optB88-vdW//rev-vdW-DF2 gives the decomposition of CH3CH2OH* to CH3CH2O* + H* on the (110) surface of molybdenum precovered with ethylbenzene at 1.7 molecules per square nanometer (1.75 nm² cell, PhEt: ethylbenzene) (remark: the same calculation in rev-vdW-DF2 missed its lab check on clean surfaces' barriers; the search may have missed a lower arrangement of the layer; any barrier to entering the layer is left out) an energy of the activated complex relative to the reactant in the gas phase of -0.63 eV.
optB88-vdW//rev-vdW-DF2 gives the reaction Rh(MeCp)(chd)* → Rh(MeCp)* + chd* on Rh(211) precovered with 7.3 CO per nm² (1.78 nm² cell, chd: 1,3-cyclohexadiene) (remark: the same calculation in rev-vdW-DF2 missed its lab check on clean surfaces' barriers; the saddle has no imaginary mode on a rigid slab; the layer rearranges into a higher form than its reference, and a lower one may exist; the saddle is mainly another motion than the bond's breaking; the clean surface's value is doubtful; it binds differently on the clean surface) a transition-state destabilisation relative to the clean surface, both energies referenced to the gas (positive = less stable) of 2.10 eV.
harmonic transition-state theory on optB88-vdW//rev-vdW-DF2 predicts that *BH2 → *BH + *H over Pt(111) (remark: the same calculation in rev-vdW-DF2 missed its lab check on barriers; no saddle was found on the path) has a log10 k_f(200 °C) in s⁻¹ of 13.0, a log10 k_f(300 °C) in s⁻¹ of 13.1, a log10 k_f(400 °C) in s⁻¹ of 13.1 and a log10 k_b (s⁻¹ per site, unit coverages) at 300 °C of 6.0.
r2SCAN meta-GGA gives H at an interstitial site adjacent to a vacancy on the Se sublattice in zinc selenide (lowest-energy configuration for each charge state) (remark: not checked against measurements) a minimum principal component of the elastic dipole tensor, charge state -1, Fermi level at the valence band maximum (positive for expansion) of -10.1 eV, an intermediate principal value of the elastic dipole tensor (positive = expansive) for charge state -1, Fermi level at the VBM of -9.7 eV and a maximum eigenvalue of the elastic dipole tensor P_ij for q = -1 and E_F = E_VBM (positive = expansive) of -2.8 eV.
BEEF-vdW on rev-vdW-DF2 geometries gives an ordered monolayer of the sulfonic acid C12H26O3S (R-SO3H → RSO3* + H*, R = dodecyl, H* on a surface anion) on clean rutile TiO2(110) slab (3.49 × 10¹⁴ molecules/cm², 2 per cell) (remark: not checked against measurements; sensitive to the slab's thickness) a ΔE_rxn per molecule (vs uncoated surface + gas, negative if favourable) of -2.16 eV.
r2SCAN meta-GGA predicts that an O atom (bonded to 2 Ga and 2 Zn; 3.16 Å from the defect) at an O vacancy holding one H (charge +1; as H on metal; the missing O was bonded to 1 In, 1 Ga and 2 Zn; nearest metals Zn at 1.9 Å, Zn at 2.0 Å, Ga at 2.4 Å, In at 2.4 Å and Zn at 2.9 Å) in amorphous In-Ga-Zn oxide (In:Ga:Zn = 1:3:6) (remark: such values missed their lab check; a learned potential made the glass) has a ¹⁷O quadrupolar coupling constant C_Q of 3.76 MHz and an electric field gradient asymmetry parameter of 0.54.
HSE06 hybrid DFT predicts that Sr on In's site in InAl3P4 in P-43m (an ordered alloy) (remark: a charge may not be stable; a further charge may be stable; not checked against measurements) has a most positive thermodynamically stable charge state of 3 e.
RPBE//r²SCAN+rVV10 predicts that the reaction O-H* + SiH2Cl2 → O-SiH2Cl* + HCl (first ligand exchange) on hydroxylated β-phase Ga2O3(010) surface, with terminal and bridging OH densities of 5.8 and 5.8 nm⁻² (cell area 1.37 nm²) (remark: r2SCAN+rVV10 missed its lab check on barriers; a higher saddle may lie on the way; a lower path may exist; other bonds change too) has an energy barrier from an intermediate of 0.88 eV, a transition-state energy relative to the separated reactants of 0.71 eV, a backward barrier from an intermediate of 0.96 eV and an overall activation energy (maximum energy increase from any state to any later state, including desorption) of 0.88 eV.
PBEsol on r²SCAN geometries gives Cd diffusion by exchange with a vacancy in niobium nitride in P-6m2 (occupying the Nb lattice site, associated with a missing Nb atom) (remark: not checked against measurements) a solute–vacancy binding energy (positive = attractive) of 0.58 eV.
r2SCAN meta-GGA gives barium zirconate in Pm-3m (cubic perovskite, uniaxial tension along [111], lateral stresses relaxed) (remark: past the first instability in r2SCAN) a shortest interatomic distance d(Ba–O) at the highest stress for pairs that were neighbours before straining of 2.76 Å, a maximum Ba–O bond length at peak stress (bonds as defined in the unstrained crystal) of 4.03 Å, a shortest interatomic distance d(Zr–O) at the highest stress for pairs that were neighbours before straining of 2.44 Å and a maximum Zr–O bond length at peak stress (bonds as defined in the unstrained crystal) of 2.44 Å.
harmonic transition-state theory on rev-vdW-DF2 gives loss of CO from adsorbed Co(CO)4, giving Co(CO)3* and CO*, on Si-terminated CoSi2(111) already carrying 5.4 CH3 per nm² (supercell area of 1.12 nm²) (remark: this method missed its lab check on clean surfaces' barriers; the surface itself rearranges; any barrier to entering the layer is left out; only an estimate, as no saddle converged; may be too fast, as any rise to the separated fragments isn't counted) a log10 of the reactive sticking probability at 300 °C, assuming no blocking by the layer of 0.0.
HSE06 hybrid DFT gives H_i near the o-HfO2(100)/a-SiO2 interface (0.9 Å into the amorphous SiO2 from interface 1, bonded to 1 O at charge +1, bonded to 1 Si at charge -1, Fermi level at the VBM of orthorhombic HfO2, against H2 molecules) (remark: one site in one model; not checked against measurements) a formation energy for a defect charge of +1 of -3.72 eV and a formation energy for a defect charge of -1 of 4.30 eV.